Ba2P7Br in P21/m by r²SCAN+rVV10 -> distance to the convex hull 0.0 meV per atom, cohesive energy of the solid 4.02 eV/atom, theoretical density 3.70 g/cc